DFT results

At the GGA-PBEsol level, Ti2CoIn (F-43m, cubic) (remark: without LO-TO splitting) shows a highest zone-center phonon of 263 cm⁻¹.
According to r²SCAN+D3(BJ), ZrS2Br2 (C2/m) (remark: doubtful) has an electron effective mass of 1.82 electron masses.
At the HSE level, SiGe9 (R3m) (remark: doubtful) shows an electron effective mass of 0.07 electron masses.
At the r²SCAN level, Sn4SeTe3 (Pmmm, orthorhombic) shows a formation energy of -0.28 eV per atom.